Crystal; Space group; Case; Functional; Remark; Surface energy [J/m²]
La-Sc compound La₂Sc; R32, #155; (101̄0) surface plane, 7.1 Å film; PBEsol; -; 1.0
barium titanium oxide BaTiO₃; C2/m, #12; (001) surface plane, 6.0 Å film; rigid-ion Morse (force field); -; 0.9
indium bismuth selenide In₃BiSe; P2₁/m, #11; (001) surface plane, 9.6 Å film; HISS+SOC; doubtful: it includes the strain energy of another functional's geometry; 0.4
Ta-Ni-Al compound TaNi₄Al₅; P4/mmm, #123; (110) surface plane, 8.0 Å film; r2SCAN+rVV10; doubtful: it includes the strain energy of another functional's geometry; 2.1
HSSc(112̄0) surface; P6̄m2, #187; 5.2 Å film; PBEsol; -; 1.5
LaSe2; P21/c; (001) surface, 8.4 Å film; PET-OMat-S (machine-learned potential); -; 0.6
magnesium titanium nitride MgTi₄N₅; Immm, #71; (001) surface plane, 14.9 Å film; r²SCAN; -; 3.2
zirconium platinum silicide Zr₂PtSi₂; P4/mbm, #127; (100) surface plane, 6.3 Å film; r2SCAN+SOC; -; 1.9
Ag₂GeTe₃(010) surface; Cc, #9; 20.0 Å film; r2SCAN+rVV10; doubtful: it includes the strain energy of another functional's geometry; 0.4
Fe-Co-Ni compound FeCo₃Ni₈; P3̄1m, #162; (101̄0) surface plane, 11.0 Å film; PET-OMat-S (machine-learned potential); -; 2.5
eta-Ti3N2; R-3m; (11-20) surface, 4.5 Å film; PET-MAD-S 1.6 (machine-learned potential); -; 2.9
iridium silver germanide IrAgGe₂; Pmn2₁, #31; (100) surface plane, 5.5 Å film; r²SCAN; doubtful: it includes the strain energy of another functional's geometry; 0.9
Pd-Ag compound PdAg₃; Pmmn, #59; (100) surface plane, 7.0 Å film; r²SCAN; -; 1.0
Mo-Rh compound MoRh₄; I4/m, #87; (110) surface plane, 8.5 Å film; SevenNet-l3i5 (machine-learned potential); -; 1.8
titanium germanide TiGe; Cmcm, #63; (001) surface plane, 9.2 Å film; r2SCAN+SOC; doubtful: it includes the strain energy of another functional's geometry; 1.5
ordered Mg₀.₅Cd₀.₅S(112̄0) surface; R3m, #160; 8.1 Å film; r²SCAN; -; 0.5
NbFeGe; Pnma; (010) surface, 9.5 Å film; HSE06; doubtful: it includes the strain energy of another functional's geometry; 0.3
BaCuAlSi2; I-4m2; (100) surface, 6.5 Å film; PBEsol; -; 0.9
Zr-Pd-Au-Zn compound Zr₃PdAu₂Zn₃; P6̄2m, #189; (101̄0) surface plane, 19.3 Å film; PBEsol; -; 2.0
V-Cr-Ir compound V₄CrIr₅; P4/mmm, #123; (101) surface plane, 10.7 Å film; PET-OMat-S (machine-learned potential); -; 2.6
potassium mercury telluride K₂HgTe₂; C2/m, #12; (010) surface plane, 7.0 Å film; MACE-MPA-0+D3(BJ) (machine-learned potential); -; 0.2
hafnium titanium silicide Hf₂TiSi₂; P4/mbm, #127; (100) surface plane, 10.1 Å film; HSE06; doubtful: it includes the strain energy of another functional's geometry; 2.6
Fe-Al compound Fe₃Al₂; Fdd2, #43; (010) surface plane, 6.1 Å film; HSE06; doubtful: it includes the strain energy of another functional's geometry; 1.9
Ca-Ni-Sn compound CaNi₄Sn₂; I4/mcm, #140; (101) surface plane, 5.4 Å film; HSEsol; doubtful: it includes the strain energy of another functional's geometry; 1.5